Computed values

Crystal	Symmetry	Case	Method	Remark	¹⁷O C_Q [MHz]
monoclinic HfO2	P21/c	Bi on Hf's site, charge 0, spin 1/2, about C1 symmetry, nucleus: O with 2 Hf at 2.06 to 2.07 Å and 1 Bi at 2.19 Å, 2.19 Å from the atom with the most spin	DD-PBE0 on HSE06 geometries	this charge is never the stable one; the sign means little, as η is near 1	-2.32